Simulation summary

gas-phase dissociative ionization e⁻ + BF3(NHMe2) → BF3 + HNMe2⁺ + 2 e⁻ by ωB97M-V//ωB97X-D3(BJ) (remark: not checked against measurements) → 0 K thermochemical threshold energy 9.38 eV
electron-induced loss of a singly charged fluorine cation from gas-phase PO2F leaving neutral PO2 and 2 free electrons by CCSD(T)//ωB97X-D3(BJ) (remark: not checked against measurements) → 0 K thermochemical threshold energy 22.47 eV
gas-phase dissociative ionization e⁻ + GeCl2(OiPr) → GeCl2 + OiPr⁺ (rearranged) + 2 e⁻ by B2GP-PLYP-D3(BJ)//ωB97X-D3(BJ) (remark: not checked against measurements) → 0 K thermochemical threshold energy 7.47 eV
electron-induced dipolar dissociation of gaseous VO2Cl into Cl⁻ and VO2⁺ by CCSD(T)//ωB97X-D3(BJ) (remark: not checked against measurements; some of this molecule's thresholds have a large triples correction) → 0 K thermochemical threshold energy 9.30 eV
the gas-phase dissociative electron attachment e⁻ + TeHCl → TeCl⁻ + H by r2SCAN-D4//ωB97X-D3(BJ) (remark: not checked against measurements) → 0 K thermochemical threshold energy 0.28 eV
gas-phase dissociative electron attachment e⁻ + HfMeF3 → HfMeF2⁻ + F by B2GP-PLYP-D3(BJ)//ωB97X-D3(BJ) (remark: not checked against measurements) → 0 K thermochemical threshold energy 6.19 eV
gas-phase dissociative ionization e⁻ + GeMe2F2 → GeMeF2 + CH3⁺ + 2 e⁻ by ωB97M-V//ωB97X-D3(BJ) (remark: not checked against measurements) → 0 K thermochemical threshold energy 13.22 eV
gas-phase dissociative ionization e⁻ + Fe(CO)4(SMe2) → Fe(CO)3(SMe2)⁺ + CO + 2 e⁻ by r2SCAN-D4//ωB97X-D3(BJ) (remark: not checked against measurements; the double hybrid and the other functionals disagree; a ground state's spin is unsure) → 0 K thermochemical threshold energy 8.53 eV
electron-induced loss of a singly charged fluorine cation from gas-phase HfF2Cl2 leaving neutral HfFCl2 and 2 free electrons by r2SCAN-D4//ωB97X-D3(BJ) (remark: not checked against measurements) → 0 K thermochemical threshold energy 24.40 eV
gas-phase dissociative electron attachment e⁻ + Zr(NMe2)2(OH)2 → Zr(NMe2)2(OH) + OH⁻ by PBE0-D3(BJ)//ωB97X-D3(BJ) (remark: not checked against measurements) → 0 K thermochemical threshold energy 3.66 eV
the gas-phase dissociative ionization e⁻ + MoO2I2 → MoOI2 + O⁺ + 2 e⁻ by CCSD(T)//ωB97X-D3(BJ) (remark: not checked against measurements; a large triples correction) → 0 K thermochemical threshold energy 19.63 eV
gas-phase ion-pair formation e⁻ + Ga(NMe3) → Ga⁻ + NMe3⁺ + e⁻ by CCSD(T)//ωB97X-D3(BJ) (remark: not checked against measurements; an atom's spin-orbit lowering may be too small) → 0 K thermochemical threshold energy 8.07 eV
electron-attachment-induced OH loss from gas-phase Ir(OH)2 giving Ir(OH)⁻ by B2GP-PLYP-D3(BJ)//ωB97X-D3(BJ) (remark: not checked against measurements; a ground state's spin is unsure) → 0 K thermochemical threshold energy 2.67 eV
electron-induced loss of a singly charged chlorine cation from gas-phase GeClI3 leaving neutral GeI3 and 2 free electrons by B2GP-PLYP-D3(BJ)//ωB97X-D3(BJ) (remark: not checked against measurements) → 0 K thermochemical threshold energy 16.36 eV
the gas-phase dissociative ionization e⁻ + Mo(MeCp)(CO)(NO) → Mo(MeCp)(NO)⁺ + CO + 2 e⁻ by ωB97M-V//ωB97X-D3(BJ) (remark: not checked against measurements; the double hybrid and the other functionals disagree; spin-contaminated) → 0 K thermochemical threshold energy 8.20 eV
gas-phase ion-pair formation e⁻ + AlMe(OH)2 → AlMe(OH)⁺ + OH⁻ + e⁻ by PBE0-D3(BJ)//ωB97X-D3(BJ) (remark: not checked against measurements) → 0 K thermochemical threshold energy 10.39 eV
AlFI⁺ + F + 2e⁻ channel in electron ionization of gaseous AlF2I by PBE0-D3(BJ)//ωB97X-D3(BJ) (remark: not checked against measurements) → 0 K thermochemical threshold energy 14.14 eV
electron-induced loss of a singly charged chlorine cation from gas-phase InCl(NH2) leaving neutral In(NH2) and 2 free electrons by ωB97M-V//ωB97X-D3(BJ) (remark: not checked against measurements) → 0 K thermochemical threshold energy 15.26 eV
gas-phase dissociative electron attachment e⁻ + SbH2Me → SbH2 + CH3⁻ by CCSD(T)//ωB97X-D3(BJ) (remark: not checked against measurements) → 0 K thermochemical threshold energy 2.30 eV
the gas-phase dissociative ionization e⁻ + GaMe2(NHMe) → GaMe2⁺ + NHMe + 2 e⁻ by B2GP-PLYP-D3(BJ)//ωB97X-D3(BJ) (remark: not checked against measurements) → 0 K thermochemical threshold energy 9.58 eV
the gas-phase ion-pair formation e⁻ + Ru(CO)(CNMe) → Ru(CO)⁺ + CNMe⁻ (as loosely held pieces) + e⁻, CNMe: methyl isocyanide by CCSD(T)//ωB97X-D3(BJ) (remark: not checked against measurements; some of this molecule's thresholds have a large triples correction; a ground state's spin is unsure) → 0 K thermochemical threshold energy 9.67 eV
gas-phase dissociative electron attachment e⁻ + SnMe2F → SnMeF + CH3⁻ by B2GP-PLYP-D3(BJ)//ωB97X-D3(BJ) (remark: not checked against measurements) → 0 K thermochemical threshold energy 1.27 eV
gas-phase negative ion formation via e⁻ + GeH(NH2)3 → Ge(NH2)3 + H⁻ by ωB97M-V//ωB97X-D3(BJ) (remark: not checked against measurements) → 0 K thermochemical threshold energy 2.65 eV
the gas-phase dissociative ionization e⁻ + CH2ClCH2Cl → CH2ClCHCl⁺ + H + 2 e⁻, parent molecule: 1,2-dichloroethane by ωB97M-V//ωB97X-D3(BJ) → 0 K thermochemical threshold energy 12.20 eV
gas-phase dissociative electron attachment e⁻ + AlH3(NMe3) → AlH2(NMe3) + H⁻ by r2SCAN-D4//ωB97X-D3(BJ) (remark: not checked against measurements) → 0 K thermochemical threshold energy 2.90 eV
electron-attachment-induced dissociation of gaseous HfS into S⁻ and a neutral hafnium atom by r2SCAN-D4//ωB97X-D3(BJ) (remark: not checked against measurements; includes a large, rough spin-orbit shift; an atom's spin-orbit lowering may be too small) → 0 K thermochemical threshold energy 3.72 eV
electron-induced loss of a singly charged iodine cation from gas-phase InClI leaving neutral InCl and 2 free electrons by r2SCAN-D4//ωB97X-D3(BJ) (remark: not checked against measurements) → 0 K thermochemical threshold energy 11.42 eV
gas-phase dissociative ionization e⁻ + cod → C8H11 (SMILES [CH]1/C=C\CC/C=C\C1) + H⁺ + 2 e⁻, parent molecule: 1,5-cyclooctadiene by PBE0-D3(BJ)//ωB97X-D3(BJ) → 0 K thermochemical threshold energy 17.04 eV
gas-phase ion-pair formation e⁻ + MoEtCl → MoEt⁺ (rearranged) + Cl⁻ + e⁻ by CCSD(T)//ωB97X-D3(BJ) (remark: not checked against measurements) → 0 K thermochemical threshold energy 7.55 eV
dissociative ionization of gaseous Te(SiH3)2 by electron impact to give Te(SiH3) + SiH3⁺ + 2 e⁻ by PBE0-D3(BJ)//ωB97X-D3(BJ) (remark: not checked against measurements) → 0 K thermochemical threshold energy 10.90 eV
electron-impact ion-pair formation from gas-phase GeH3(NCO) yielding GeH3⁺ and NCO⁻ by B2GP-PLYP-D3(BJ)//ωB97X-D3(BJ) (remark: not checked against measurements) → 0 K thermochemical threshold energy 8.61 eV
gas-phase dissociative electron attachment e⁻ + Rh(MeCp) → Rh + MeCp⁻ by CCSD(T)//ωB97X-D3(BJ) (remark: not checked against measurements; a ground state's spin is unsure; an atom's spin-orbit lowering may be too small) → 0 K thermochemical threshold energy 1.59 eV